thermal ALD of ZrAl3 on Al-terminated D023-ZrAl3(110) from Zr(CH3O)(MeCp)2(CH3), then Al(C2H5)3, doses: 10 Pa for 2 s then 100 Pa for 10 s, with 5 s purges | a mean-field microkinetic model on rev-vdW-DF2 (worse than guessing on published processes) (remark: this model missed its lab check; the model has no sink for the precursor's carbon, so any that stays limits growth; no growth of ZrAl3, with solid C favoured; that may be false, as this functional puts deposition too far uphill) | net Al growth per cycle (200 °C): 0.00 atoms/nm² | net Zr growth per cycle (200 °C): 0.00 atoms/nm² | net Al growth per cycle (300 °C): 0.00 atoms/nm² | net Zr growth per cycle (300 °C): 0.00 atoms/nm² | net Al growth per cycle (400 °C): 0.00 atoms/nm² | net Zr growth per cycle (400 °C): 0.00 atoms/nm²
thermal ALD of CuAl on Al/Cu-terminated η2-CuAl(001) (axes b < c < a) from Cu(dmap)2, then Al(N(CH3)2)3, then H2, doses: 10 Pa for 2 s then 100 Pa for 10 s then 100 Pa for 10 s, with 5 s purges, dmap: 1-dimethylamino-2-propoxide | a mean-field microkinetic model on rev-vdW-DF2 (worse than guessing on published processes) (remark: this model missed its lab check; growth from the precursor alone may be false; the precursor already loosens a ligand as it lands; the model has no sink for the precursor's carbon, so any that stays limits growth; saturation is unsure, as dense layers rebuild the surface; by-products leave only because the model's crowding weakens their binding; unlimited, CVD-like growth from an endless supply of gas, off the film's composition, with solid C favoured; the co-reactant alone keeps depositing its own metal) | net Al growth per cycle (300 °C): 97000 atoms/nm² | net Cu growth per cycle (300 °C): 31 atoms/nm²
thermal ALD of Ni2Al3 on Al-terminated Ni2Al3(10-11) from Ni(iPr-amd)2, then Al(CH3CH(CH2)CH3)3, doses: 10 Pa for 2 s then 100 Pa for 10 s, with 5 s purges, iPr-amd: N,N'-diisopropylacetamidinate | a mean-field microkinetic model on r²SCAN+rVV10//rev-vdW-DF2 (worse than guessing on published processes) (remark: this model missed its lab check; the precursor already loosens a ligand as it lands; the model has no sink for the precursor's carbon, so any that stays limits growth; saturation is unsure, as dense layers rebuild the surface; growth, off the film's composition, with solid AlN favoured; the co-reactant alone keeps depositing its own metal) | net Al growth per cycle (200 °C): 2.3 atoms/nm² | net Ni growth per cycle (200 °C): 0.28 atoms/nm²
thermal ALD of CuAl2 on Al/Cu-terminated θ-CuAl2(101) from [Cu(iPr-amd)]2, then Al(C2H5)3, doses: 10 Pa for 2 s then 100 Pa for 10 s, with 5 s purges, iPr-amd: N,N'-diisopropylacetamidinate | a mean-field microkinetic model on RPBE//rev-vdW-DF2 (worse than guessing on published processes) (remark: this model missed its lab check; growth from the precursor alone may be false; the precursor already loosens a ligand as it lands; the model has no sink for the precursor's carbon, so any that stays limits growth; saturation is unsure, as dense layers rebuild the surface; growth, off the film's composition, with solid AlN favoured; the co-reactant alone keeps depositing its own metal; not yet steady) | net Al growth per cycle (300 °C): 0.093 atoms/nm² | net Cu growth per cycle (300 °C): 0.16 atoms/nm²
three-pulse thermal ALD process for NiAl with Ni(CO)4 first, AlCl3 second and H2 third on Al-terminated NiAl(100), doses: 10 Pa for 2 s then 100 Pa for 10 s then 100 Pa for 10 s, with 5 s purges | a mean-field microkinetic model on RPBE//rev-vdW-DF2 (worse than guessing on published processes) (remark: this model missed its lab check; growth from the precursor alone may be false; the model has no sink for the precursor's carbon, so any that stays limits growth; saturation is unsure, as dense layers rebuild the surface; self-limited growth, off the film's composition, with solid C favoured) | net Al growth per cycle (200 °C): 0.28 atoms/nm² | net Ni growth per cycle (200 °C): 0.51 atoms/nm²